Calculated properties

1. ordered GaSe0.5S0.5, freestanding sheet, -1% biaxial strain in its plane: revPBE theoretical energy gap 2.47 eV
2. ordered Ga0.8Al0.2As0.2P0.2Sb0.6 (P1, #1): AM05 theoretical energy gap 0.18 eV